Computed values

1. monoclinic ZrSnSe4 (C2/m): DFT (r2SCAN) electronic density of states near the Fermi level (within about 0.2 eV) 0.176 states/eV per atom